Calculated properties

According to PBEsol on rescaled r²SCAN geometries, an excess chlorine atom in a-Ti<sub>42</sub>Si<sub>8</sub>N<sub>50</sub> (mean across supercells, equilibrium occupancy θ = 0.5 at the most stable site, ideal Cl<sub>2</sub> gas) (remark: not checked against measurements; a most stable site has a host atom moved to another place, and a lower one may have been missed; the glass itself settled at a site, which makes this unsure; a site's energy may be too low, if the glass itself settled; a learned potential made the glass) has a log10 of the gas pressure in bar (25 °C) of -62.3, a log10 of the gas pressure in bar (100 °C) of -47.9 and a log10 of the gas pressure in bar (400 °C) of -22.6.

According to r2SCAN meta-GGA, an extra Ar atom in amorphous TiN (mean over cells, most stable site half filled in equilibrium with ideal Ar gas) (remark: not checked against measurements; the glass itself settled at a site, which makes this unsure; a most stable site has a host atom moved to another place, and a lower one may have been missed; a site's energy may be too low, if the glass itself settled; a learned potential made the glass) has a log10 of the gas pressure in bar (25 °C) of 48.3, a log10 of the gas pressure in bar (100 °C) of 39.9 and a log10 of the gas pressure in bar (400 °C) of 25.1.

According to r2SCAN meta-GGA, an excess argon atom in a-Ti<sub>35</sub>Al<sub>15</sub>N<sub>50</sub> (mean over cells, most stable site half filled in equilibrium with ideal Ar gas) (remark: not checked against measurements; a site's energy may be too low, if the glass itself settled; a cell of the glass isn't fully settled; a most stable site has a host atom moved to another place, and a lower one may have been missed; the glass itself settled at a site, which makes this unsure; a learned potential made the glass) has a log10 of the gas pressure in bar (25 °C) of 47.8, a log10 of the gas pressure in bar (100 °C) of 39.5 and a log10 of the gas pressure in bar (400 °C) of 24.8.

According to r2SCAN meta-GGA, an excess oxygen atom in a-Zr<sub>41</sub>Si<sub>11</sub>N<sub>48</sub> (averaged over models, preferred site half filled, in equilibrium with ³O<sub>2</sub> as an ideal gas) (remark: not checked against measurements; a most stable site has a host atom moved to another place, and a lower one may have been missed; the glass itself settled at a site, which makes this unsure; a site's energy may be too low, if the glass itself settled; a learned potential made the glass) has a log10 of the gas pressure in bar (25 °C) of -167.2, a log10 of the gas pressure in bar (100 °C) of -131.7 and a log10 of the gas pressure in bar (400 °C) of -68.8.

According to PBEsol on rescaled r²SCAN geometries, an excess sulfur atom in a-Ti<sub>35</sub>Si<sub>22</sub>N<sub>43</sub> (averaged over models, preferred site half filled, in equilibrium with ³S<sub>2</sub> as an ideal gas) (remark: not checked against measurements; a site's energy may be too low, if the glass itself settled; a most stable site has a host atom moved to another place, and a lower one may have been missed; the glass itself settled at a site, which makes this unsure; a learned potential made the glass) has a log10 of the gas pressure in bar (25 °C) of -71.2, a log10 of the gas pressure in bar (100 °C) of -54.9 and a log10 of the gas pressure in bar (400 °C) of -26.2.

At the RPBE on rescaled r²SCAN geometries level, an excess hydrogen atom in a-Ta<sub>50</sub>Si<sub>20</sub>N<sub>30</sub> (mean across supercells, equilibrium occupancy θ = 0.5 at the most stable site, ideal H<sub>2</sub> gas) (remark: not checked against measurements; a learned potential made the glass) shows a log10 of the gas pressure in bar (25 °C) of 7.3, a log10 of the gas pressure in bar (100 °C) of 7.2 and a log10 of the gas pressure in bar (400 °C) of 7.2.